DFT results

| Crystal | Space group | Functional | Result |
|---|---|---|---|
| tetragonal CuInAl | P4/nmm | r²SCAN | Cu 3d orbital occupancy per atom 9.7; band center ε_3d − EF of occupied Cu states -3.96 eV; In 5s orbital occupancy per atom 1.1; band center ε_5s − EF of occupied In states -5.97 eV; In 5p orbital occupancy per atom 2.2; band center ε_5p − EF of occupied In states -3.58 eV |
| C4H12N6O3 | P-1 | r2SCAN+rVV10 | C 2p orbital occupancy per atom 2.5; occupied C 2p band centre relative to the VBM -5.43 eV; H 1s orbital occupancy per atom 0.6; occupied H 1s band centre relative to the VBM -6.17 eV; O 2p orbital occupancy per atom 4.5; occupied O 2p band centre relative to the VBM -3.31 eV |
| monoclinic Y₂RhAl | P2₁/m | r²SCAN | Y 4d orbital occupancy per atom 1.9; band center ε_4d − EF of occupied Y states -1.84 eV; Rh 4d orbital occupancy per atom 8.4; band center ε_4d − EF of occupied Rh states -2.66 eV; Al 3p orbital occupancy per atom 2.3; band center ε_3p − EF of occupied Al states -2.04 eV |
| orthorhombic Hf₂In₃ | Fdd2 | r²SCAN | Hf 5d orbital occupancy per atom 3.1; band center ε_5d − EF of occupied Hf states -1.77 eV; In 5s orbital occupancy per atom 1.0; band center ε_5s − EF of occupied In states -6.00 eV; In 5p orbital occupancy per atom 2.2; band center ε_5p − EF of occupied In states -3.27 eV |
| Ba6PTe2Br3 | C2/m | r2SCAN+rVV10 | Ba 5p orbital occupancy per atom 5.9; band center ε_5p − EF of occupied Ba states -14.89 eV; P 3p orbital occupancy per atom 5.0; band center ε_3p − EF of occupied P states -2.30 eV; Te 5s orbital occupancy per atom 1.8; band center ε_5s − EF of occupied Te states -11.79 eV |
| trigonal Hf₆C₂N₃ | P3̄1m | r²SCAN | Hf 5d orbital occupancy per atom 2.7; band center ε_5d − EF of occupied Hf states -3.13 eV; C 2p orbital occupancy per atom 3.3; band center ε_2p − EF of occupied C states -3.34 eV; N 2p orbital occupancy per atom 4.1; band center ε_2p − EF of occupied N states -4.51 eV |
| monoclinic Ag₂I₂Cl₅ | C2/m | r2SCAN+rVV10 | Ag 4d orbital occupancy per atom 9.7; band center ε_4d − EF of occupied Ag states -3.20 eV; I 5p orbital occupancy per atom 4.6; band center ε_5p − EF of occupied I states -2.74 eV; Cl 3p orbital occupancy per atom 5.4; band center ε_3p − EF of occupied Cl states -2.90 eV |
| tetragonal FeRh₄Zn₂Sn | P4/mmm | r²SCAN | Fe 3d orbital occupancy per atom 6.4; band center ε_3d − EF of occupied Fe states -3.90 eV; Rh 4d orbital occupancy per atom 8.6; band center ε_4d − EF of occupied Rh states -2.65 eV; Zn 3d orbital occupancy per atom 10; band center ε_3d − EF of occupied Zn states -7.27 eV |